First-principles data

At the one-shot HSE06 on r2SCAN+rVV10 orbitals and geometries level, a free-standing (110) slab of cubic (Fm-3m) ZrO2 with 8 cation layers (unpassivated) (remark: not checked against measurements) shows a polymorph energy of the bulk from which the slab was cut, measured from the monoclinic (P21/c) bulk of 174.4 meV per cation.

According to LDA on r2SCAN+rVV10 geometries, a free-standing (001) film of 6 cation layers cut from tetragonal (P42/nmc) Hf0.5Zr0.5O2 (indexed on a 3.6 × 3.6 × 5.2 Å cell, Hf and Zr in alternate planes, with 1 × (O replaced by 2 Cl) on each face per 26 Å² cell) (remark: not checked against measurements) has a polymorph energy of the bulk from which the slab was cut, measured from the monoclinic (P21/c) bulk of 84.5 meV per cation.

At the r2SCAN on r2SCAN+rVV10 geometries level, a free-standing (001) slab of polar orthorhombic (Pca21) HfO2 with 3 cation layers (polar along c, 1×2 lateral cell, O²⁻ excess on the positive face and equal deficit on the negative face, each 1 per 52 Å²) (remark: not checked against measurements) shows a polymorph energy of the bulk from which the slab was cut, measured from the monoclinic (P21/c) bulk of 61.7 meV per cation.